{"formula": "delta-HfN", "xc": "DFT (PBE)", "density of states within about 0.4 eV of the Fermi level [states/eV per atom]": 0.296, "shear modulus (Hill average) [GPa]": 157.2, "Young's modulus (Hill average) [GPa]": 395.6, "elastic constant C11 [GPa]": 602.7, "elastic constant C12 [GPa]": 108.1, "elastic constant C44 [GPa]": 115.1, "experimental value": "shear modulus 202 GPa (cubic), Young's modulus 464 GPa (NaCl type), C11 679 GPa (rock salt), C12 119 GPa (rock salt), C44 150 GPa (rock salt)"}
{"formula": "Rh₂CoNiTi₂Al₂", "sg": "No. 65", "xc": "PET-OMat-S (machine-learned potential)", "transverse speed of sound in a polycrystal [km/s]": 2.877, "elastic Debye temperature [K]": 403.2}